amorphous phase of In-Ga-Zn-O with 5:1:3 cation stoichiometry, O atom (bonded to 3 In and 1 Zn; 3.44 Å from the defect) at an O vacancy (charge +2; the missing O was bonded to 1 Ga and 2 Zn; nearest metals Zn at 2.4 Å, Zn at 2.5 Å, Ga at 2.7 Å, In at 2.9 Å and Ga at 3.4 Å) by DFT-r2SCAN (remark: not checked against measurements; a learned potential made the glass; without the cell's charged background, about 0.2 eV higher per unit of positive charge; with the core hole its sign may differ) → initial-state O 1s binding-energy shift (relative to its element's mean in the defect-free film) 0.12 eV, initial-state O 1s binding-energy shift (relative to the same atom without the defect) 0.33 eV
interstitial C at the asymmetric 104° grain boundary (2 -3 5)/(-1 0 -1) in MnP-type NiSi, site ranked 104 of 147 from the most stable by a learned potential, 0.79 solute atoms per nm² by PBEsol + Landauer transport (remark: the same calculation in r2SCAN missed its lab check on pure metals' clean boundaries; may depend on the cell's size; may not be converged) → specific resistance added to the clean boundary's 0.19 fΩ m², specific resistance 2.03 fΩ m², mean electron reflection probability (incident from the (2 -3 5) grain) 53.5 %, mean electron reflection probability (incident from the (-1 0 -1) grain) 57.0 %, Landauer conductance per area 0.2716 ×10¹⁵ S/m²
wurtzite AlN containing 33.3 at.% indium relative to total cations, (0001) film at -3% biaxial strain, one quasi-random Al32In16N48 cell by r²SCAN+rVV10 → mean Born effective charge of Al (perpendicular to c) 2.56 e, mean Born effective charge of Al (along c) 2.71 e, mean Born effective charge of In (perpendicular to c) 2.68 e, mean Born effective charge of In (along c) 2.84 e, mean Born effective charge of N (perpendicular to c) -2.60 e, mean Born effective charge of N (along c) -2.75 e
HF adsorbed on hydroxylated α-quartz SiO₂(0001) with 9.7 geminal OH groups per nm², coverage 0.70 per nm², intact by HSE06-D3//r²SCAN+rVV10 (remark: the same calculation in r2SCAN+rVV10 missed its lab check) → adsorption energy (negative if bound) -0.55 eV
the gas-phase dissociation OPh⁺ → Ph⁺ + O, parent molecule: phenoxyl radical by ωB97M-V//ωB97X-D3(BJ) (remark: not checked against measurements) → dissociation energy at 0 K 5.02 eV
bare rutile GeO2(110), recoil ejection of O from the surface, kick along the outward normal to the O atom, which has 2 O-Ge bonds to the surface and is outermost, 1.07 nm² cell at 0 K by HSE06 on r²SCAN geometries (remark: not checked against measurements) → frozen-atom removal energy (to take neutral O far away with every atom frozen) 6.32 eV
gas-phase reaction NbCl5(thf) → NbCl5 + THF, thf: tetrahydrofuran by ωB97M(2)//PBE0-D3(BJ) (remark: not checked against measurements) → bond dissociation enthalpy at 298 K 99.9 kJ/mol
amorphous hydrogenated silicon carbonitride (a-SiCN:H) containing 39 at.% hydrogen (Si₃₆N₂₂C₂₈H₅₄ model), one CO2 molecule, at one cell's bottleneck, centred 1.9 Å from the nearest atom of the undisturbed glass, closest contact C to H 2.02 Å, at the transition state by r²SCAN+rVV10 (remark: the glass is a bond-switching model; for the intact gas, which may also react with the glass) → harmonic wavenumber of the guest with the glass held still (7th highest mode) 150 cm-1, harmonic wavenumber of the guest with the glass held still (8th highest mode) 110 cm-1
wurtzite ZnO, nearest-neighbor Hᵢ–N_O pair, charge +1, spin 1/2, about Cs symmetry, nucleus: H with 1 N at 1.03 Å, part of the defect, 1.03 Å from the atom with the most spin by DD-PBE0 on HSE06 geometries → isotropic ¹H hyperfine coupling a -46.0 MHz, axial ¹H hyperfine coupling b (A∥ = a + 2b) 24.4 MHz, net spin on the atom (in its Voronoi cell) 0.050 electrons
the reaction Mo(CO)4* → Mo(CO)3* + CO* on Mo(110) by RPBE//rev-vdW-DF2 (remark: this method puts whole depositions too far uphill) → reaction energy (each species adsorbed separately) -0.47 eV
conversion of H₂O₂ and GeH(SiH₃)₃ to H₂O and GeH(SiH₃)₂(OSiH₃) in an aqueous medium, undissociated molecules at 1 mol/L in pure water, no explicit solvent by PBE0-D3(BJ)/SMD//B3LYP-D4 (remark: checked against only a few measurements) → Gibbs energy of reaction at 25 °C -389.5 kJ/mol
amorphous In-Ga-Zn oxide (In:Ga:Zn = 5:1:6), Zn atom (bonded to 4 O; 3.66 Å from the defect) at an O vacancy holding one H (charge -1; as H on metal; the missing O was bonded to 3 In; nearest metals In at 1.9 Å, In at 2.2 Å, In at 2.4 Å, In at 2.5 Å and Ga at 3.6 Å) by LAK on r²SCAN geometries (remark: such values missed their lab check; a learned potential made the glass; it may ionize in a larger cell; metals trap two of the electrons, and in HSE06 such forms are almost never as stable as charge +1; includes a lasting rearrangement of the glass) → quadrupole coupling C_Q of ⁶⁷Zn 14.8 MHz
surface reaction Nb(CH₃)₃Cl_ads → Nb(CH₃)₂Cl_ads + CH₃_ads on NbSi₂(10-12), Si termination by harmonic transition-state theory on rev-vdW-DF2 (remark: this method missed its lab check on barriers; the path may rise further; the barrier may be too low, as DFT didn't follow the whole path; only an estimate, as no saddle converged) → log10 of the forward rate constant in s⁻¹ (200 °C) 12.0, log10 of the forward rate constant in s⁻¹ (300 °C) 12.1, log10 of the forward rate constant in s⁻¹ (400 °C) 12.1
amorphous TiO2 with 4.1 OH per nm², tricarbonyl(trimethylenemethane)ruthenium adsorbed on a full inhibitor layer of butylphosphonic acid (bound by BuPO3H2 + OH* → PC4H10O3* + H2O; 3.4 per nm²), 1.46 nm² cell by transition-state theory on rev-vdW-DF2//r²SCAN+rVV10 (remark: not checked against measurements; one patch of a glass that a learned potential made; with estimated vibrations) → Arrhenius activation energy of molecular desorption (250 °C) 0.54 eV, log10 of the rate constant of molecular desorption in s⁻¹ (150 °C) 11.2, log10 of the rate constant of molecular desorption in s⁻¹ (250 °C) 12.4
amorphous phase of In-Ga-Zn-O with 3:1:2 cation stoichiometry, O atom (bonded to 2 In and 1 Ga; 3.83 Å from the defect) at an O vacancy holding two H (charge 0; as two H on metals; the missing O was bonded to 1 In, 1 Ga and 2 Zn; nearest metals Zn at 1.9 Å, Ga at 1.9 Å, Zn at 2.2 Å, In at 2.8 Å and Ga at 3.4 Å) by DFT-r2SCAN (remark: such values missed their lab check; a learned potential made the glass) → quadrupole coupling C_Q of ¹⁷O 5.73 MHz, field-gradient asymmetry η 0.33
gaseous Rh2(cod)2Cl2, from the crystal with space group P21/c, 4 formula units per primitive cell by rev-vdW-DF2 → dipole moment 3.50 D, mean Rh-Cl bond length 2.392 Å, mean Rh-C bond length 2.110 Å
interstitial H near the interface of amorphous HfO2 on amorphous In3GaZn2O8, 0.1 Å into the amorphous HfO2 from interface 2, bonded to 1 O at charge +1, bonded to 1 Hf + 1 In at charge -1 by TASK (remark: one site in one model; shallow levels aren't counted) → stable charge across the gap of amorphous In3GaZn2O8 1 e
ZB AlN containing 12.5% calcium and 12.5% germanium (cation basis), stress-free, one quasi-random Al36Ca6Ge6N48 cell by r²SCAN+rVV10 (remark: not checked against measurements) → energy relative to the wurtzite phase 31.4 meV per formula unit
reaction Ru(acac)2(CO)2(g) + 3 AlH3(N(CH3)3)(g) → Ru(s) + 3 AlH2(acac)(g) + 3/2 N(CH3)3(g) + 3/2 HCN(g) + 4 H2(g), acac: acetylacetonate by RPBE//rev-vdW-DF2 (remark: this method missed its lab check, putting depositions too far uphill) → electronic reaction energy -1.48 eV, reaction free energy with each gas at 1 bar (200 °C) -6.28 eV, reaction free energy with each gas at 1 bar (300 °C) -7.10 eV, reaction free energy with each gas at 1 bar (400 °C) -7.94 eV
intermediate in the aqueous cleavage of the Si-N bond of Si(OH)3-N(CH3)2 (a cluster model of SiCN) by HF with H3O⁺, 3 further explicit waters, etchant at 1 mol/L, its parts already together, associative path; at this point: adduct by ωB97M-V/SMD//B3LYP-D4 → Si-N Wiberg bond order (bond to the leaving group) 0.41, intrinsic atomic orbital charge on the central Si 1.90 e, intrinsic atomic orbital charge on the leaving N -0.47 e, Si-F Wiberg bond order (new bond) 0.52
orthorhombic ScSi (Cmcm, No. 63), V_Sc center by PBEsol + transition-state theory with r²SCAN vibrations (remark: the same calculation in r2SCAN missed its lab check on diffusion in compounds) → log10 of the defect's own diffusion coefficient in cm²/s at 300 °C (along a) -21.0
Y-substituted polar orthorhombic ZrO₂ with Y on 6.25% of cation sites and 1.56% of the O sites vacant to compensate it, (111) film at +1% biaxial strain, one quasi-random Zr30Y2O63 cell by r²SCAN+rVV10 → volume per cation site 34.64 Å³, mean polar displacement of the anions from their fluorite sites 0.257 Å, mean in-plane stress (positive if tensile) 3.3 GPa
initially bare amorphous InGaZnO4, after adsorbing 12.0 HF per nm², reaction HF(g) → HF(surface, split or whole), 1.16 nm² cell by r²SCAN+rVV10 (remark: not checked against measurements; a rebuilt layer, which a real surface needn't reach; one patch of a glass that a learned potential made) → mean reaction energy (from zero up to this coverage) -1.49 eV, mean reaction energy (from 7.7 per nm² up to this coverage) -1.09 eV
beta-Ga2O3 (C2/m), Tc substituting for Ga, on the Ga site with 6 O neighbours at a mean 2.00 Å, net spin 1 μB at charge +3 and 2 μB at charge +2, in a metastable form at charge +3 by DD-r²SCAN → mass-weighted displacement ΔQ between the charge states (+3/+2) 2.54 amu^½ Å, largest displacement of an atom between the charge states (+3/+2) 0.14 Å
gas-phase ligand-exchange reaction In(CH₃)₃ + BCl₃ → In(CH₃)₂Cl + BCl₂CH₃ by r²SCAN-D4//ωB97X-D3(BJ) (remark: not checked against measurements) → reaction enthalpy at 298 K -106.9 kJ/mol
amorphous In-Zn-O with In:Zn = 1:1, Zn atom (bonded to 4 O; 2.97 Å from the defect) at an O vacancy holding one H (charge -1; as H on metal; the missing O was bonded to 3 In and 1 Zn; nearest metals In at 1.7 Å, In at 2.3 Å, In at 2.5 Å, In at 2.5 Å and Zn at 3.5 Å) by DFT-r2SCAN (remark: not checked against measurements; a learned potential made the glass; it may ionize in a larger cell; metals trap two of the electrons, and in HSE06 such forms are almost never as stable as charge +1; without the cell's charged background, about 0.2 eV higher per unit of positive charge; with the core hole its sign may differ) → initial-state Zn 1s binding-energy shift (relative to its element's mean in the defect-free film) -0.20 eV, initial-state Zn 1s binding-energy shift (relative to the same atom without the defect) 0.07 eV
Al(N(CH₃)₃)* → Al* + N(CH₃)₃* on Al/Sc-terminated Al₃Sc(111) by rev-vdW-DF2 (remark: this method puts whole depositions too far uphill) → reaction energy (each species adsorbed separately) 0.03 eV
β-Si₃N₄ (P6₃/m, No. 176), Rhᵢ center, net spin 1 μB at charge -2 and 0 μB at charge -3 by DFT-HSE06 (remark: one charge is never the lowest (negative U); the same atoms are lower as another defect) → transition level above valence band (-2/-3) 4.36 eV, transition level below conduction band (-2/-3) 1.41 eV
the gas-phase dissociation WOS2⁺ (rearranged) → WOS + S⁺ by ωB97M-V//ωB97X-D3(BJ) (remark: not checked against measurements; a ground state's spin is unsure; spin-contaminated) → dissociation energy at 0 K 5.78 eV
cubic CdTe (F-43m, No. 216), substitutional In on the Cd site at the (111) intrinsic stacking fault, charge +1 by HSE06 on r²SCAN geometries (remark: not checked against measurements) → segregation energy (on the site nearest the fault plane, negative if bound, from the side of the polar fault on which the guest's energy is lower) 0.007 eV, segregation energy (on the lowest site near the fault, negative if bound, from the side of the polar fault on which the guest's energy is lower) 0.000 eV
B adatom overlayer on Pt(111), 1.29 nm² cell by rev-vdW-DF2 → work function (0.8 per nm²) 5.94 eV, mean Bader charge per adsorbate (0.8 per nm²) 0.59 e, work function (2.3 per nm²) 5.92 eV, mean Bader charge per adsorbate (2.3 per nm²) 0.59 e
the gas-phase reaction AlHI2 → AlI2 + H by CCSD(T)//PBE0-D3(BJ) (remark: not checked against measurements) → bond dissociation enthalpy at 298 K 336.8 kJ/mol